Computed values

Fe8Co4GaGe3 (space group P-43m) was studied in DFT-PBEsol, where its atomic volume equals 11.2 Å3/atom.

C₃H₅NTe₂ (space group P1̄) was studied in HSE06+BSE, where its ground-state direct-exciton binding energy equals 1.087 eV and its excitation energy of the lowest-lying bright excitonic state equals 2.134 eV.